Computed values

DFT-PBE gives the (11-20) facet of indium gallium zinc oxide InGaZnO$_4$ (R3m) (4.9 Å film) (remark: doubtful: it includes the strain energy of another functional's geometry) a surface energy of 1.14 J/m².